Calculated properties

MACE-MPA-0 (machine-learned potential) predicts that a neutral Tl-on-I antisite defect (Tl_I) (site 1 of 2) in potassium scandium thallium iodide K₂ScTlI₆ (R3, No. 146) (vs. pure elements, 30 atoms/cell) has a defect formation energy of 2.63 eV.

PBEsol gives a neutral O-site vacancy (V_O) (next to 3 Sc and 1 Zn) in ordered Sc₂Cd₀.₅Zn₀.₅O₄ (F-43m, No. 216) (vs. pure elements, 28 atoms/cell) a defect formation energy of 5.64 eV.

r²SCAN predicts that a neutral In-site vacancy (V_In) (site 1 of 2) in yttrium indium telluride YIn₃Te₄ (R-3m, No. 166) (vs. pure elements, 32 atoms/cell) has a defect formation energy of 0.80 eV.

SCAN+rVV10 predicts that a neutral interstitial Cu atom (Cuᵢ) in ordered Mg₀.₂Zn₀.₈S₀.₆Te₀.₄ (Cm, No. 8) (vs. pure elements, 30 atoms/cell) (remark: doubtful: it includes the strain energy of another functional's geometry) has a defect formation energy of 1.81 eV.